DFT results

When Rh₂Nb₄Ta₅ (space group C2/m) is calculated with r2SCAN, the number of electrons in occupied 5d states per Ta atom is 3.9, the centroid of the occupied Ta 5d PDOS (EF = 0) is -2.15 eV, the number of electrons in occupied 4d states per Nb atom is 4.2, the centroid of the occupied Nb 4d PDOS (EF = 0) is -2.12 eV, the number of electrons in occupied 4d states per Rh atom is 8.2 and the centroid of the occupied Rh 4d PDOS (EF = 0) is -3.39 eV. When GaNiTi (space group P-62m) is calculated with r2SCAN, the number of electrons in occupied 4p states per Ga atom is 2.6 and the centroid of the occupied Ga 4p PDOS (EF = 0) is -3.38 eV. We ran r²SCAN+U+rVV10 on Fe₂Cs₂Br₇ (space group Cm) and found that its number of electrons in occupied 5p states per Cs atom is 6.0, its VBM-referenced center of mass of the occupied Cs 5p partial DOS is -7.01 eV, its number of electrons in occupied 3d states per Fe atom is 6.1, its VBM-referenced center of mass of the occupied Fe 3d partial DOS is -4.67 eV, its number of electrons in occupied 4p states per Br atom is 5.6 and its VBM-referenced center of mass of the occupied Br 4p partial DOS is -1.75 eV. When Zr₃AlN₂ (space group P6₃/mmc) is calculated with r2SCAN, the number of electrons in occupied 3p states per Al atom is 2.2, the centroid of the occupied Al 3p PDOS (EF = 0) is -2.18 eV, the number of electrons in occupied 4d states per Zr atom is 2.7, the centroid of the occupied Zr 4d PDOS (EF = 0) is -2.87 eV, the number of electrons in occupied 2p states per N atom is 4.1 and the centroid of the occupied N 2p PDOS (EF = 0) is -5.01 eV. When Tl2InPaS5 (space group Cmc21) is calculated with r²SCAN+rVV10, the number of electrons in occupied 6d states per Pa atom is 2.7, the number of electrons in occupied 5f states per Pa atom is 1.6, the VBM-referenced center of mass of the occupied Pa 5f partial DOS is -2.13 eV, the number of electrons in occupied 3p states per S atom is 4.5 and the VBM-referenced center of mass of the occupied S 3p partial DOS is -2.67 eV. When InLiBr₄ (space group P-42c) is calculated with r²SCAN+rVV10, the number of electrons in occupied 5s states per In atom is 0.9, the VBM-referenced center of mass of the occupied In 5s partial DOS is -5.48 eV, the number of electrons in occupied 5p states per In atom is 1.4, the number of electrons in occupied 4p states per Br atom is 5.4 and the VBM-referenced center of mass of the occupied Br 4p partial DOS is -1.17 eV. When Nb₂YO₅N (space group P1) is calculated with r2SCAN, the number of electrons in occupied 2p states per N atom is 4.0 and the VBM-referenced center of mass of the occupied N 2p partial DOS is -1.79 eV. We ran r2SCAN on La2CuGa (space group Pmmn) and found that its number of electrons in occupied 4s states per Ga atom is 1.2, its centroid of the occupied Ga 4s PDOS (EF = 0) is -6.10 eV, its number of electrons in occupied 4p states per Ga atom is 2.2 and its centroid of the occupied Ga 4p PDOS (EF = 0) is -1.57 eV. We ran r²SCAN+rVV10 on C12H32Er2O22 (space group P-1) and found that its number of electrons in occupied 5d states per Er atom is 1.1, its VBM-referenced center of mass of the occupied Er 5d partial DOS is -3.15 eV, its number of electrons in occupied 1s states per H atom is 0.5, its VBM-referenced center of mass of the occupied H 1s partial DOS is -5.20 eV, its number of electrons in occupied 2p states per C atom is 2.5 and its VBM-referenced center of mass of the occupied C 2p partial DOS is -4.38 eV. We ran r2SCAN on YAuGa (space group C2/m) and found that its number of electrons in occupied 4d states per Y atom is 2.0, its centroid of the occupied Y 4d PDOS (EF = 0) is -2.56 eV, its number of electrons in occupied 5d states per Au atom is 9.5, its centroid of the occupied Au 5d PDOS (EF = 0) is -5.11 eV, its number of electrons in occupied 4s states per Ga atom is 1.2 and its centroid of the occupied Ga 4s PDOS (EF = 0) is -6.71 eV. We ran r2SCAN on Ni₁₄FeAs (space group P4/mmm) and found that its number of electrons in occupied 4p states per As atom is 3.8 and its centroid of the occupied As 4p PDOS (EF = 0) is -5.90 eV. We ran r2SCAN on Sn₂Cu₅S₇ (space group C2) and found that its number of electrons in occupied 3d states per Cu atom is 9.7, its centroid of the occupied Cu 3d PDOS (EF = 0) is -2.10 eV, its number of electrons in occupied 5s states per Sn atom is 1.3, its centroid of the occupied Sn 5s PDOS (EF = 0) is -8.80 eV, its number of electrons in occupied 5p states per Sn atom is 1.9 and its number of electrons in occupied 3p states per S atom is 4.8. When Ga₂Pd₂Ce (space group P4/nmm) is calculated with r2SCAN, the number of electrons in occupied 4s states per Ga atom is 1.2, the centroid of the occupied Ga 4s PDOS (EF = 0) is -6.57 eV, the number of electrons in occupied 4p states per Ga atom is 2.1 and the centroid of the occupied Ga 4p PDOS (EF = 0) is -2.69 eV. When InAuS₂ (space group P2/c) is calculated with r2SCAN, the number of electrons in occupied 5d states per Au atom is 9.6, the VBM-referenced center of mass of the occupied Au 5d partial DOS is -2.87 eV, the number of electrons in occupied 5s states per In atom is 0.9, the VBM-referenced center of mass of the occupied In 5s partial DOS is -6.22 eV, the number of electrons in occupied 5p states per In atom is 1.5 and the number of electrons in occupied 3p states per S atom is 4.7. When ZnYGe (space group P-6m2) is calculated with r2SCAN, the number of electrons in occupied 4d states per Y atom is 2.3, the centroid of the occupied Y 4d PDOS (EF = 0) is -2.23 eV, the number of electrons in occupied 3d states per Zn atom is 9.9, the centroid of the occupied Zn 3d PDOS (EF = 0) is -7.79 eV, the number of electrons in occupied 4s states per Ge atom is 1.4 and the centroid of the occupied Ge 4s PDOS (EF = 0) is -9.21 eV. We ran r²SCAN+U on WRhCr₂O₈ (space group Cmmm) and found that its number of electrons in occupied 3d states per Cr atom is 4.0, its VBM-referenced center of mass of the occupied Cr 3d partial DOS is -2.80 eV, its number of electrons in occupied 4d states per Rh atom is 7.1, its VBM-referenced center of mass of the occupied Rh 4d partial DOS is -3.23 eV, its number of electrons in occupied 5d states per W atom is 2.9 and its VBM-referenced center of mass of the occupied W 5d partial DOS is -5.91 eV.